formula  space group  system  method  remark  result
Cu self-adatom at a close-packed step on Cu(100), Ag impurities filling alternate edge positions  -  -  transition-state theory on RPBE with r2SCAN+rVV10's prefactor  the same calculation in r2SCAN+rVV10 missed its lab check on barriers; the adatom is metastable, as it's lower once it enters or rearranges the surface; the added element's arrangement is assumed  hopping rate per path along the step edge, at its foot, at 25 °C 520000 s⁻¹; hopping rate per path along the step edge, at its foot, at 100 °C 1.2e+07 s⁻¹; hopping rate per path along the step edge, at its foot, at 250 °C 4.5e+08 s⁻¹; hopping rate per path along the step edge, at its foot, at 400 °C 3.3e+09 s⁻¹
alpha-Al2O3  R-3c, #167  interstitial iridium atom, μ_tot(q = +1) = 0 μB, μ_tot(q = 0) = 1 μB  r2SCAN  one charge is never the lowest (negative U); such energies were too low in their lab check  E_em for electron capture at q = +1 (vertical, if radiative) 0.50 eV; vertical excitation energy from the defect level to the CBM, initial charge state 0 4.55 eV; E_em for hole capture at q = 0 (vertical, if radiative) 2.60 eV; vertical absorption energy for exciting a valence band electron to the defect at charge +1 6.65 eV